r2SCAN+D3(BJ) predicts that Sn₆AsP₂Se₆ (space group C2/m, no. 12) has a N(E) within ~0.4 eV of E_F of 0.226 states/eV per atom. GGA-PBEsol predicts that LaZnC (space group C2/m) has a N(E) within ~0.4 eV of E_F of 0.686 states/eV per atom. GGA-PBEsol predicts that Zn_Cu in SrNiCuGa (space group R3m, no. 160) (1-in-8 replacement) has a N(E) within ~0.4 eV of E_F of 0.544 states/eV per atom. SevenNet-l3i5 (machine-learned potential) predicts that a neutral Co vacancy (next to 6 Co and 6 Ir) in Ir3Co5 (space group I4/mmm) (32-atom cell, Ir-rich) has a formation energy E_f of 1.11 eV. r2SCAN+D3(BJ)-ATM predicts that Cd_Cu in AgCuO₂ (space group P6₃/mmc, no. 194) (1-in-8 replacement) has a N(E) within ~0.4 eV of E_F of 0.260 states/eV per atom, a degree of spin polarisation around E_F of 18.00 %, a M_tot per cell of 14.53 Bohr magnetons and a largest atomic spin magnetic moment of 0.974 Bohr magnetons. GGA-PBEsol gives In5Ga2As7 (space group R3m) a C33 of 111.7 GPa, a C44 of 25.74 GPa, a Hill-averaged Poisson ratio of 0.288 and an empirical-model Hv of 4.320 GPa. GGA-PBEsol predicts that Rh2O3(II)-type Fe₂O₃ has a magnetic moment of 0.40 μ_B/atom. When Fe2O3 (γ (maghemite), cubic) is measured, the saturation moment per atom is 0.48 μB. r²SCAN predicts that a (11-20)-oriented MgLaNi₂Ga₂ surface (space group P-3m1, no. 164) (slab thickness = 4.2 Å) has a surface energy of 1.22 J/m2. HSE predicts that Nb_V (site 2 of 2) in SrTa₂V₂O₁₁ (space group Cm, no. 8) (1-in-4 replacement) has a length of lattice vector a of 9.641 Å, a b of 5.541 Å, a cell parameter along the c axis of 9.624 Å, an average bond length at the dopant site (4 nearest neighbors) of 1.833 Å and a relative variation of the volume per atom of 1.337 %. PET-OMat-S (machine-learned potential) predicts that Li_Mo in 2H-MoS₂ (1-in-8 replacement) (remark: doubtful: it includes the strain energy of another functional's geometry) has a ΔE_sub of 3.94 eV. GGA-PBEsol predicts that a (11-20)-oriented Sc₄Pd₂NiZn surface (space group R-3m, no. 166) (slab thickness = 11.5 Å) has a surface energy of 1.35 J/m2. GGA-PBEsol predicts that Pt substituting for W in SrWO4 (space group C2/c) (1 in 4) has a M_tot per cell of 2 Bohr magnetons and a largest atomic spin magnetic moment of 0.561 Bohr magnetons. HSE predicts that ordered CuGa₀.₅Al₁.₅ (space group P-4m2, no. 115) (remark: doubtful) has a N(E) within ~0.4 eV of E_F of 0.258 states/eV per atom. GGA-PBEsol gives a (11-20) thin film of ScVB₄ (thickness ≈ 8 Å) a length of lattice vector a of 5.232 Å, a b of 6.540 Å, a mean NN distance of 1.939 Å and a thickness excluding van der Waals radii of 6.387 Å. MN15-L predicts that CaAlF₆ (space group Fm-3m, no. 225) has a N(E) within ~0.4 eV of E_F of 1.027 states/eV per atom. r²SCAN gives Al7P4Sb3 (space group R3) a ΔH_f of -0.49 eV per atom.